AuCs₅O₂S in P4/mmm was studied in HSE06, where its theoretical energy band gap equals 2.33 eV.

Within BEEF-vdW, double perovskite strontium aluminum tantalate in Fm3̄m (uniaxial [001] strain of -1.2%) is found to have a strain energy Es of 1.354 meV atom⁻¹ and a uniaxial stress σ (positive in tension) of -2.835 GPa.

Within PBEsol+DMFT, TiVW₂ in P4/mmm is found to have a largest screened d-shell local moment in the paramagnetic phase of 0.175 μ_B, a max. instantaneous d moment of 1.770 μ_B and a ratio of the quasiparticle effective mass to the band mass of 1.095.

C40 VSi2 in P6222 (+2.25% shear strain between [11-20] and [1-100]) was studied in HSE12s (remark: without LO-TO splitting), where its highest phonon wavenumber at q = 0 (without LO–TO splitting) equals 462 1/cm.